[r2SCAN+rVV10] Ta6Mo (31-1) (C2/m, no. 12): work function = 4.91 eV
[r²SCAN] SrRh2O4 (010) (Pmmn, no. 59): work function = 2.13 eV
[r²SCAN] Ta2Ru (110) (I4/mmm, no. 139): work function = 4.49 eV
[r²SCAN] Sc2Mg2Pd (I4/mmm), (001) surface: work function = 3.03 eV
[r²SCAN] Mg6Pt (100) (Cmcm, no. 63): work function = 3.45 eV
[r²SCAN] PtIn (20-21) (P63/mmc, no. 194): work function = 4.30 eV
[r2SCAN+rVV10] Sc4Sb3Te (201) (Cmmm, no. 65): work function = 3.87 eV
[r²SCAN] KCu4S3 (P4/mmm), (001) surface: work function = 1.68 eV
[r²SCAN] Sc4Co3Ru (P4/mmm), (113) surface: work function = 3.33 eV
[r²SCAN] Hf4Re3Al (111) (Pmmm, no. 47): work function = 4.00 eV
[r²SCAN] Zr2Ni3 (001) (Cmcm, no. 63), NM calculation: work function = 3.83 eV
[r²SCAN] xifengite (Fe5Si3), (10-12) face: work function = 4.69 eV